First-principles data

We ran rVV10 on ordered Mg0.2Cd0.8S0.4Se0.6 (R3m) (remark: doubtful: it includes the strain energy of another functional's geometry) and found that its formation enthalpy is -0.8 eV atom⁻¹.

We ran MACE-MPA-0+D3(BJ) (machine-learned potential) on Sr2TaNbO7 (Cm) and found that its formation enthalpy is -3.1 eV atom⁻¹.

We ran PET-MAD-S 1.6 (machine-learned potential) on HfTiSi (I4/mmm) and found that its formation enthalpy is -0.8 eV atom⁻¹.

When CuYNa2I5Br (P1) is calculated with TM (remark: doubtful: it includes the strain energy of another functional's geometry), the formation enthalpy is -1.3 eV atom⁻¹.